Computed values

WAlO4 (space group P21/c) by DFT-r2SCAN -> E<sub>f</sub> -2.56 eV/atom
PtAgCu<sub>6</sub> (space group P4/mmm), neutral Pt-on-Ag antisite, 32-atom cell by DFT-HSE06 -> average DOS within approximately ±0.4 eV of the Fermi level 0.189 states/eV per atom
DyAl3 (space group Pm-3m) by HISS -> net spin moment 1.06 Bohr magnetons per atom
RuCo<sub>2</sub>Rh<sub>6</sub> (space group Immm) by DFT-r2SCAN -> net spin moment 0.39 Bohr magnetons per atom
KNp<sub>2</sub>Se<sub>6</sub> (space group Immm), substitutional Ba on the K site, 1 in 4 by DFT-PBEsol (remark: doubtful) -> net spin magnetic moment per cell 25.04 μ_B
MnFe<sub>2</sub>Co(11-20) surface (space group P-6m2), 6.1 Å film by DFT-r2SCAN (remark: doubtful) -> surface energy γ 1.67 J m-2
LaAu<sub>6</sub> (space group C2/c), neutral La monovacancy, 28-atom cell by DFT-PBEsol -> average DOS within approximately ±0.4 eV of the Fermi level 0.356 states/eV per atom
La5Ni5Cu2 (space group C2/m), Ca substituting for La (11-fold site), 1 in 15 by DFT-PBEsol -> ΔE<sub>sub</sub> 0.51 eV
EuPd<sub>3</sub>(111) surface (space group Pm-3m), 4.7 Å film by HSEsol -> net spin moment 1.76 Bohr magnetons per atom
Ta<sub>7</sub>VC<sub>8</sub> (space group P-1), neutral C monovacancy (site 3 of 4), 32-atom cell by DFT-PBEsol -> average DOS within approximately ±0.4 eV of the Fermi level 0.360 states/eV per atom
ZrNbNiP (space group P2<sub>1</sub>/m), neutral Ni-on-Zr antisite, 32-atom cell by DFT-r2SCAN -> mean outward relaxation of the nearest neighbours around the defect -0.064 angstrom, maximum host-atom displacement 0.192 angstrom
Zr₂TiRuN₄ (space group P2₁/m, monoclinic), (100) face, 10.2 Å slab by HSEsol -> WF 4.41 eV